Calculated properties

NH₂/NH-terminated amorphous Si₃N₄ (4.3 NH₂/nm², 4.3 NH/nm²), reaction Ru(tmm)(CO)3 → Ru(tmm)(CO)2* + CO (Ru(tmm)(CO)3 = tricarbonyl(trimethylenemethane)ruthenium) at a full inhibitor layer of dichlorodimethylsilane (bound by SiMe2Cl2 + H* → SiC2H6Cl* + HCl; 2.6 per nm²), less one molecule per cell,, in-plane cell area 1.16 nm² | r2SCAN+rVV10 (remark: an unconfirmed saddle; one patch of a glass that a learned potential made; the slab has a lower form) | reacting Ru–N bond distance at the saddle point: 2.83 Å | reacting Ru–C bond distance at the saddle point: 2.78 Å
OH-terminated amorphous SiO₂ (4.1 OH nm⁻²), reaction [C5H15N2Si]* + Ru(tmm)(CO)3 → [C5H15N2Si]Ru(tmm)(CO)2* + CO (Ru(tmm)(CO)3 = tricarbonyl(trimethylenemethane)ruthenium) at a full inhibitor layer of tris(dimethylamino)(methyl)silane (bound by SiMe(NMe2)3 + H* → SiC5H15N2* + C2H7N; 1.4 per nm²), less one molecule per cell,, in-plane cell area 1.45 nm² | r2SCAN+rVV10 (remark: an unconfirmed saddle; one patch of a glass that a learned potential made; the slab has a lower form) | reacting Ru–N bond distance at the saddle point: 2.97 Å | reacting Ru–C bond distance at the saddle point: 2.66 Å
OH-terminated amorphous TiO₂ (4.1 OH nm⁻²), reaction [C6H6N]* + Ru(tmm)(CO)3 → [C6H6N]Ru(tmm)(CO)2* + CO (Ru(tmm)(CO)3 = tricarbonyl(trimethylenemethane)ruthenium) at a full inhibitor layer of aniline (bound by aniline + OH* → C6H6N* + H2O; 2.7 per nm²), in-plane cell area 1.46 nm² | r2SCAN+rVV10 (remark: an unconfirmed saddle; one patch of a glass that a learned potential made) | reacting Ru–N bond distance at the saddle point: 2.81 Å | reacting Ru–C bond distance at the saddle point: 2.71 Å
pristine Ru(0001), reaction [C2H3N3]* + Ru(tmm)(CO)3 → [C2H3N3]Ru(tmm)(CO)2* + CO (Ru(tmm)(CO)3 = tricarbonyl(trimethylenemethane)ruthenium) at a full inhibitor layer of 1,2,4-triazole (bound by triazole → C2H3N3*; 3.8 per nm²), less one molecule per cell,, in-plane cell area 1.57 nm² | r2SCAN+rVV10 | reacting Ru–N bond distance at the saddle point: 2.72 Å | reacting Ru–C bond distance at the saddle point: 2.16 Å
OH-terminated amorphous Ta₂O₅ (4.7 OH nm⁻²), reaction [C6H6N]* + Ru(tmm)(CO)3 → [C6H6N]Ru(tmm)(CO)2* + CO (Ru(tmm)(CO)3 = tricarbonyl(trimethylenemethane)ruthenium) at a full inhibitor layer of aniline (bound by aniline + OH* → C6H6N* + H2O; 3.9 per nm²), in-plane cell area 1.27 nm² | r2SCAN+rVV10 (remark: one patch of a glass that a learned potential made; the slab has a lower form) | reacting Ru–N bond distance at the saddle point: 2.20 Å | reacting Ru–C bond distance at the saddle point: 3.23 Å